Computed values

Task: estimate the r²SCAN+rVV10 result for C14H8O4 (P21/c).
Answer: electron density of states mass 3.6 m_e, effective density of conduction states at 300 K 1.7e+20 per cm³, distance to the next conduction band 0.00 eV, hole mass 5.8 m_e, hole density of states mass 12 m_e and effective density of valence states at 300 K 1e+21 per cm³

Task: estimate the DFT-r2SCAN result for LaCeSe$_{2}$F$_{2}$ (P4mm).
Answer: electron density of states mass 0.39 m_e, effective density of conduction states at 300 K 6.1e+18 per cm³, distance to the next conduction band of its spin 0.16 eV, distance to the conduction bottom of the other spin 0.11 eV, hole mass 6.8 m_e and hole density of states mass 4.7 m_e

Q: What does r²SCAN+U give for SrLa$_{2}$Fe$_{2}$O$_{7}$ (I4/mmm)?
A: The electron density of states mass is 14 m_e, the effective density of conduction states at 300 K is 1.3e+21 per cm³, the distance to the next conduction band of its spin is 0.00 eV, the hole mass is 1.0 m_e, the hole density of states mass is 3.0 m_e and the effective density of valence states at 300 K is 1.3e+20 per cm³.

Task: estimate the DFT-r2SCAN result for K$_{2}$AgInF$_{6}$ (R-3).
Answer: electron density of states mass 0.52 m_e, effective density of conduction states at 300 K 9.5e+18 per cm³, distance to the next conduction band 4.22 eV, hole mass 3.9 m_e, hole density of states mass 15 m_e and effective density of valence states at 300 K 1.4e+21 per cm³

Q: What does DFT-r2SCAN give for Mg$_{2}$CdZnS$_{4}$ (I-42m)?
A: The electron density of states mass is 0.24 m_e, the effective density of conduction states at 300 K is 2.9e+18 per cm³, the distance to the next conduction band is 1.09 eV, the hole mass is 1.2 m_e, the hole density of states mass is 2.8 m_e and the effective density of valence states at 300 K is 1.1e+20 per cm³.

Q: What does DFT-r2SCAN give for Cs$_{2}$PdPoO$_{6}$ (P-3m1)?
A: The electron density of states mass is 2.5 m_e, the effective density of conduction states at 300 K is 9.9e+19 per cm³, the distance to the next conduction band is 0.54 eV, the hole mass is 5.4 m_e, the hole density of states mass is 9.6 m_e and the effective density of valence states at 300 K is 7.4e+20 per cm³.

Task: estimate the DFT-r2SCAN result for Ba$_{2}$MnNpS$_{6}$ (C2/m).
Answer: electron density of states mass 1.4 m_e, effective density of conduction states at 300 K 4.1e+19 per cm³, distance to the next conduction band of its spin 0.73 eV, distance to the conduction bottom of the other spin 1.12 eV, hole mass 0.48 m_e and hole density of states mass 0.71 m_e

Q: What does r²SCAN+U give for MgMnF$_{5}$ (P2$_{1}$/c)?
A: The electron density of states mass is 11 m_e, the effective density of conduction states at 300 K is 9.6e+20 per cm³, the distance to the next conduction band of its spin is 0.10 eV, the hole mass is 20 m_e, the hole density of states mass is 18 m_e and the effective density of valence states at 300 K is 1.9e+21 per cm³.

Task: estimate the r²SCAN+rVV10 result for C15H15O2RuS (P-1).
Answer: electron density of states mass 11 m_e, effective density of conduction states at 300 K 8.8e+20 per cm³, distance to the next conduction band 0.44 eV, hole mass 4.5 m_e, hole density of states mass 5.2 m_e and effective density of valence states at 300 K 3e+20 per cm³

Q: What does DFT-r2SCAN give for LaHf2F11 (Ibam)?
A: The electron density of states mass is 26 m_e, the effective density of conduction states at 300 K is 3.4e+21 per cm³, the distance to the next conduction band is 0.00 eV, the hole mass is 9.9 m_e, the hole density of states mass is 10 m_e and the effective density of valence states at 300 K is 8e+20 per cm³.

Task: estimate the DFT-r2SCAN result for ZrTiPd$_{2}$Sn$_{2}$ (Pm).
Answer: electron density of states mass 1.8 m_e, effective density of conduction states at 300 K 6.1e+19 per cm³, distance to the next conduction band 0.00 eV, hole mass 1.0 m_e, hole density of states mass 3.2 m_e and effective density of valence states at 300 K 1.4e+20 per cm³

Q: What does DFT-r2SCAN give for NiSc$_{7}$Cl$_{12}$ (R-3)?
A: The electron density of states mass is 3.8 m_e, the effective density of conduction states at 300 K is 1.9e+20 per cm³, the distance to the next conduction band of its spin is 0.01 eV, the distance to the conduction bottom of the other spin is 0.02 eV, the hole mass is 12 m_e and the hole density of states mass is 4.4 m_e.

Task: estimate the r²SCAN+U result for Zn$_{3}$Fe$_{2}$O$_{7}$ (Cmc2$_{1}$).
Answer: electron density of states mass 7.0 m_e, effective density of conduction states at 300 K 4.7e+20 per cm³, distance to the next conduction band of its spin 0.07 eV, hole mass 2.7 m_e, hole density of states mass 3.8 m_e and effective density of valence states at 300 K 1.9e+20 per cm³

Q: What does r²SCAN+rVV10 give for C$_{12}$H$_{17}$N$_{4}$O$_{6}$P (Pmn2$_{1}$)?
A: The electron density of states mass is 3.9 m_e, the effective density of conduction states at 300 K is 1.9e+20 per cm³, the distance to the next conduction band is 0.00 eV, the hole mass is 19 m_e, the hole density of states mass is 12 m_e and the effective density of valence states at 300 K is 1e+21 per cm³.

Q: What does r²SCAN+rVV10 give for CsRbS (P4/nmm)?
A: The electron density of states mass is 0.36 m_e, the effective density of conduction states at 300 K is 5.5e+18 per cm³, the distance to the next conduction band is 0.58 eV, the hole mass is 3.4 m_e, the hole density of states mass is 8.4 m_e and the effective density of valence states at 300 K is 6.1e+20 per cm³.

Task: estimate the DFT-r2SCAN result for KCoVSe$_{3}$ (P2$_{1}$/m).
Answer: electron density of states mass 11 m_e, effective density of conduction states at 300 K 9e+20 per cm³, distance to the next conduction band of its spin 0.00 eV, hole mass 4.1 m_e, hole density of states mass 6.9 m_e and effective density of valence states at 300 K 4.6e+20 per cm³